DFT results

Task: estimate the r²SCAN+U result for FeInHf2O6 (P21/c).
Answer: volume 12.8 Å³ per atom

Task: estimate the DFT (r2SCAN) result for the CuIr$_{7}$Th$_{4}$ (10$\bar{1}$7) surface (R$\bar{3}$m).
Answer: work function 3.42 eV

Q: What does r²SCAN+rVV10 give for Au$_{2}$SbV (C2/m)?
A: The energy of formation is -0.02 eV per atom.

Task: estimate the r²SCAN+rVV10 result for AgInSn2SiN4 (P21/c).
Answer: computed band gap 0.61 eV

Task: estimate the DFT (r2SCAN) result for BGa$_{2}$ (P2/m).
Answer: volume 15.7 Å³ per atom

Task: estimate the r²SCAN+rVV10 result for AuNiTe (P1).
Answer: density 11.38 g/cm³, energy above competing phases 49 meV/atom, cohesive energy 3.83 eV/atom and states at Fermi level 0.42 per eV per atom

Task: estimate the r²SCAN+rVV10 result for GaMn$_{3}$RuSb$_{5}$ (P6$_{3}$mc).
Answer: net moment 1.16 μB per atom

Q: What does r²SCAN+rVV10 give for HfLaNbO$_{5}$ (Pca2$_{1}$)?
A: The computed least direct gap is 1.70 eV.

Task: estimate the hybrid DFT (HSE06) result for Ruddlesden-Popper Fe$_{2}$O$_{6}$Sr$_{3}$ (I4/mmm).
Answer: volume 13.8 Å³ per atom

Task: estimate the DFT (r2SCAN) result for CoCrGa (P$\bar{3}$m1).
Answer: density 7.98 g/cm³, cohesive energy 3.82 eV/atom and states at Fermi level 0.44 per eV per atom

Q: What does DFT (r2SCAN) give for the (10-17) surface of calcite-type SrCO3 (R-3c)?
A: The surface energy is 0.53 J/m².

Task: estimate the DFT (r2SCAN) result for Ba$_{2}$P$_{4}$SiTi (C2/c).
Answer: energy of formation -0.99 eV per atom